Simulation summary

Formula & Space group & Functional & Diffusion Monte Carlo cohesive energy [eV per atom] \\
\hline
CaMgSe2 & R-3m & diffusion Monte Carlo on cohesion (with LDA's fixed nodes) & 4.05 \\
trigonal Te$_{2}$SeO$_{9}$ & P-3c1, #165 & diffusion Monte Carlo on cohesion (with LDA's fixed nodes) & 3.10 \\
monoclinic Na$_{2}$BaMgI$_{6}$ & P2$_{1}$, #4 & diffusion Monte Carlo on cohesion (with LDA's fixed nodes) & 2.96 \\
trigonal SiB$_{2}$CS$_{2}$ & P3m1, #156 & diffusion Monte Carlo on cohesion (with LDA's fixed nodes) & 5.50 \\